intergranular diffusion of Cl along the Σ9 (114)[1-10] symmetric tilt boundary in fcc Rh by r2SCAN meta-GGA (remark: this method missed its lab check) → energy of the substitutional Cl above the most stable state of Cl there 0.00 eV, energy of the pair of substitutional Cl and a vacancy on Rh sites above the most stable state of Cl there 0.40 eV, energy of the Cl interstitial or interstitialcy above the most stable state of Cl there 0.84 eV
Cl diffusion along the coincidence interface of Cu(111) with N-terminated wurtzite AlN(000-1), matched at 13:9 surface cells, rotated by 13.9°, AlN strained by -2.2% and -2.2% by r2SCAN meta-GGA (remark: this method missed its lab check; an idealized interface; the cell's two interfaces act on each other across the thin layer) → energy of the substitutional Cl above the most stable state of Cl there 0.11 eV, energy of the pair of substitutional Cl and a vacancy on Cu sites above the most stable state of Cl there 0.41 eV, energy of the Cl interstitial or interstitialcy above the most stable state of Cl there 0.00 eV
Cl diffusion along the Σ11 (113)[1-10] symmetric tilt grain boundary in fcc Cu by RPBE (remark: the same calculation in r2SCAN missed its lab check) → energy of the substitutional Cl above the most stable state of Cl there 0.00 eV, energy of the pair of substitutional Cl and a vacancy on Cu sites above the most stable state of Cl there 0.09 eV, energy of the Cl interstitial or interstitialcy above the most stable state of Cl there 1.29 eV